Computed values

Within a dielectric-dependent hybrid + SOC, the junction between SrZr$_{x}$Ge$_{1-x}$O$_{3}$ (x = 0.25) and CaGeO$_{3}$ on a (001) YGaO$_{3}$ substrate (remark: this method failed a lab check: barrier for electrons) is found to have an electron barrier from the first layer into the second of -0.829 eV. the junction between InAs and In$_{0.6875}$Ga$_{0.3125}$As$_{0.5625}$Sb$_{0.4375}$ on a (001) GaSb substrate was studied in HSE06 + SOC, where its electron barrier from the first layer into the second equals 0.269 eV, its hole barrier from the first layer into the second equals -0.354 eV, its calculated first layer's gap equals 0.263 eV and its calculated second layer's gap equals 0.178 eV. Within HSE06 + SOC, the junction between GaSb and In$_{x}$Ga$_{1-x}$As (x = 0.9375) on a (110) InAs substrate is found to have an electron barrier from the first layer into the second of -0.974 eV, a hole barrier from the first layer into the second of 0.615 eV, a calculated first layer's gap of 0.619 eV and a calculated second layer's gap of 0.260 eV. Within HSE06 + SOC, the junction between GaN and In$_{x}$Al$_{1-x}$N (x = 0.125) on a (0001) GaN substrate is found to have an electron barrier from the first layer into the second of 0.652 eV, a calculated first layer's gap of 3.223 eV and a calculated second layer's gap of 4.338 eV. Within HSE06 + SOC, the junction between In$_{0.5625}$Al$_{0.4375}$As$_{0.375}$Sb$_{0.625}$ and In$_{0.375}$Al$_{0.625}$As$_{0.375}$Sb$_{0.625}$ on a (001) GaSb substrate is found to have an electron barrier from the first layer into the second of 0.205 eV, a hole barrier from the first layer into the second of 0.122 eV, a calculated first layer's gap of 0.865 eV and a calculated second layer's gap of 1.192 eV. the junction between AlAs$_{1-x}$Sb$_{x}$ (x = 0.8125) and Al$_{x}$Ga$_{1-x}$Sb (x = 0.1875) on a (001) InAs substrate was studied in HSE06 + SOC, where its electron barrier from the first layer into the second equals -0.173 eV, its hole barrier from the first layer into the second equals -0.488 eV, its calculated first layer's gap equals 1.472 eV and its calculated second layer's gap equals 0.810 eV. the junction between In$_{x}$Ga$_{1-x}$Sb (x = 0.1875) and AlAs$_{1-x}$Sb$_{x}$ (x = 0.8125) on a (001) InAs substrate was studied in HSE06 + SOC, where its electron barrier from the first layer into the second equals 0.400 eV, its hole barrier from the first layer into the second equals 0.633 eV, its calculated first layer's gap equals 0.439 eV and its calculated second layer's gap equals 1.472 eV. the junction between GaAs$_{1-x}$P$_{x}$ (x = 0.75) and In$_{x}$Al$_{1-x}$P (x = 0.25) on a (001) AlAs$_{0.4375}$P$_{0.5625}$ substrate was studied in HSE06 + SOC, where its electron barrier from the first layer into the second equals -0.312 eV, its hole barrier from the first layer into the second equals 0.581 eV, its calculated first layer's gap equals 1.932 eV and its calculated second layer's gap equals 2.200 eV. Within HSE06 + SOC, AlAs0.3125P0.6875/Al0.3125Ga0.6875As0.625P0.375 on GaAs(001) is found to have an electron barrier from the first layer into the second of 0.481 eV, a hole barrier from the first layer into the second of -0.495 eV, a calculated first layer's gap of 1.880 eV and a calculated second layer's gap of 1.866 eV. As measured, the interface of Si with Si0.75Ge0.25 has a conduction band offset of 0.02 eV (Si0.75Ge0.25's edge is the higher, film, SiGe compressively strained on unstrained Si, type II, heavily doped, uncertainty at least 60 meV, X-ray photoelectron spectroscopy). As measured, the interface of Si0.75Ge0.25 with Si has a valence band offset of 0.13 eV (Si0.75Ge0.25's edge is the higher). Within HSE06 + SOC, the junction between Si and Si$_{1-x}$Ge$_{x}$ (x = 0.25) on a (110) Si$_{0.875}$Ge$_{0.125}$ substrate is found to have an electron barrier from the first layer into the second of 0.105 eV, a hole barrier from the first layer into the second of -0.217 eV, a calculated first layer's gap of 1.089 eV and a calculated second layer's gap of 0.977 eV. In0.8125Al0.1875P/In0.875Ga0.125As0.25P0.75 on InP(001) was studied in HSE06 + SOC, where its electron barrier from the first layer into the second equals -0.361 eV, its hole barrier from the first layer into the second equals -0.181 eV, its calculated first layer's gap equals 1.676 eV and its calculated second layer's gap equals 1.134 eV. PbTiO3/AgNbO3 on AgNbO3(001) was studied in a dielectric-dependent hybrid + SOC (remark: this method failed a lab check: barrier for electrons), where its electron barrier from the first layer into the second equals -0.454 eV.